First-principles data

Compound, Space group, Case, Method, Remark, Result
tetragonal CoRh3P2, P-4m2, -, r2SCAN meta-GGA, -, ρ_calc 8.95 g cm⁻³; formation energy ΔE_cp relative to the most competing phases 44 meV/atom; cohesive energy (E_coh) 5.34 eV/atom; DOS at E_F 0.35 per eV per atom
orthorhombic BaYGa2(001) surface, Pmmn, -, DFT (PBE), -, γ_surf 0.2 J/m²
"GaAs (dopant: Be, doping density: 10^18.5/cm³, growth: 600 °C at anion share 0.5)", -, -, VASP (PBEsol), -, log₁₀ of the valence-band hole concentration in cm⁻³ 18.50; acceptor ionization energy 0.0202 eV; log₁₀ of the solute saturation concentration in cm⁻³ 20.48; μ − μ_sat -0.733 eV
trigonal Th3O2N2F2, P-3m1, -, HSE06 hybrid DFT, -, calculated E_g^dir 4.03 eV
Ba2ClF3, P-3m1, -, r2SCAN meta-GGA, -, net magnetization 0.0 μB/atom
"OV⁰ defect with three cap-site Ge atoms in cubic SiC strained by (+0.3%, +0.3%, +1.2%)", -, -, ΔSCF r2SCAN with transition dipole from the orbitals, -, radiative recombination lifetime 30.0 ns
USbAs, P4/nmm, -, r2SCAN meta-GGA, -, net magnetization 0.0 μB/atom
600 °C-grown Ge with 10^20/cm³ Ga doping, -, -, VASP (PBEsol with hybrid band edges), "in holes, at the solubility limit", doping limit in cm⁻³ (log10) 20.39
"GaInAsSb/Ga3InAs4 (cation first, ε = −0.5% in Ga3InAs4)", -, -, DFT (PBEsol), -, magnitude of the lattice strain in the barrier layer 5.85 %
orthorhombic RhB(110) surface, Cmcm, -, r2SCAN meta-GGA, -, γ_surf 1.9 J/m²
Li2Ti4Os2Rh3, I4/mmm, (001) surface, r2SCAN+rVV10, -, γ_surf 0.5 J/m²
ScHfOs2, Fm-3m, -, r2SCAN meta-GGA, -, ΔH_f -0.6 eV/atom
Th2RhC2, I4/mmm, -, r2SCAN meta-GGA, -, ρ_calc 10.95 g cm⁻³; formation energy ΔE_cp relative to the most competing phases 127 meV/atom; cohesive energy (E_coh) 7.02 eV/atom; DOS at E_F 0.78 per eV per atom
tetragonal Ba2InO3F, P4/nmm, -, r2SCAN meta-GGA, -, ρ_calc 6.24 g cm⁻³; formation energy ΔE_cp relative to the most competing phases -20 meV/atom; cohesive energy (E_coh) 5.08 eV/atom
tetragonal TbRu2Al2B, P4/mmm, -, r2SCAN meta-GGA, -, atomic volume 16 A^3/atom
"Si: silicon with 1 C added and 3 Si removed, in charge state −2, structure caa1a2", -, -, r2SCAN meta-GGA, -, energy relative to the starting structure -2.01 eV
monoclinic Lu5Ir2(11-1) surface, C2/c, -, r2SCAN meta-GGA, -, vacuum work function 3.2 eV
LiCu2P, P-3m1, -, r2SCAN meta-GGA, -, atomic volume 13 A^3/atom
tetragonal TlLaTe4, P4/nbm, face: (0 0 1), r2SCAN+rVV10, -, area fraction of {001} facets in the Wulff shape 36 %
tetragonal ZnSb2O4, P42/mbc, -, r2SCAN meta-GGA, -, net magnetization 0.0 μB/atom
rhombohedral La2SbI2, R-3m, -, rev-vdW-DF2, -, ρ_calc 5.61 g cm⁻³; formation energy ΔE_cp relative to the most competing phases -28 meV/atom; DOS at E_F 0.41 per eV per atom
Zn2InNbO6, R3, -, r2SCAN+rVV10, -, net magnetization 0.0 μB/atom
Sr2ZrO4, Cmce, -, r2SCAN+rVV10, -, ΔH_f -3.5 eV/atom
hexagonal Zr3Mo2Ga3B(21-30) surface, P63/mcm, -, r2SCAN meta-GGA, -, vacuum work function 4.4 eV